Calculated properties

Calculations on an O atom (bonded to 2 In and 1 Zn; 2.91 Å from the defect) at interstitial H (charge +1; as a hydroxyl; nearest metals Zn at 2.4 Å, Zn at 2.4 Å, In at 2.7 Å, In at 2.7 Å and In at 2.7 Å) in amorphous InGaZnO4 with a low mass density of 5.24 g cm⁻³ with HSE06 on r²SCAN geometries (remark: such values missed their lab check; a learned potential made the glass) yield a ¹⁷O quadrupolar coupling constant C_Q of 4.39 MHz.